First-principles data

compound & symmetry & measured & method & ρ [g/cm3] & average nearest-neighbor distance [angstrom] & lattice constant a [angstrom] & average of the 8 shortest interatomic distances from the Zn site [angstrom] \\
\hline
LaZn & Pm-3m, no. 221 & a = 3.75 Å (B2 (CsCl type)) & PBEsol & 6.761 & 3.194 & 3.688 & 3.194 \\